{"formula": "Rb2Li2ZrTe4", "sg": "C222", "xc": "DFT-HSE06", "CBM effective mass [m_0]": 0.97}
{"formula": "C6Br6", "sg": "P21/c", "case": "lattice parameters set to C6I6 values", "xc": "optB88-vdW", "CBM effective mass [m_0]": 0.74}
{"formula": "C18H10Cl2O2S2", "sg": "P-1", "case": "at 1 GPa", "xc": "r²SCAN+D3(BJ)", "remark": "doubtful", "CBM effective mass [m_0]": 4.94}
{"formula": "SrBi2SnO6", "sg": "R3", "xc": "EV93", "CBM effective mass [m_0]": 1.20}
{"formula": "Rb2LaInTe4", "sg": "P2/m", "xc": "DFT-HSE06", "CBM effective mass [m_0]": 0.16}
{"formula": "Ga2B3N5", "sg": "Cm", "xc": "DFT-r2SCAN", "CBM effective mass [m_0]": 0.44}
{"formula": "LuHf2NbO8", "sg": "I-4m2", "xc": "AM05", "CBM effective mass [m_0]": 1.07}
{"formula": "Pb2LiCuS2F2", "sg": "P-4m2", "case": "under biaxial strain of -2.4% in the (001) plane", "xc": "DFT-PBEsol", "remark": "doubtful", "CBM effective mass [m_0]": 0.32}
{"formula": "ordered Sn0.5Si1.5O3", "sg": "R3", "case": "lattice parameters set to SnGe3O6 values", "xc": "r²SCAN+rVV10", "CBM effective mass [m_0]": 1.56}
{"formula": "cubic barium metatitanate", "case": "at 4 GPa", "xc": "DFT-r2SCAN", "CBM effective mass [m_0]": 0.63, "experiment": "BaTiO3 (P4mm): electron mass 6.5 m_e (n-type)"}
{"formula": "B5PAs2Sb2", "sg": "Imm2", "xc": "mBEEF", "CBM effective mass [m_0]": 0.38}
{"formula": "sulfur(VI) oxide (SO3)", "sg": "P21/c", "case": "applied [001]–[010] shear of +6.75%", "xc": "rev-vdW-DF2", "CBM effective mass [m_0]": 0.82}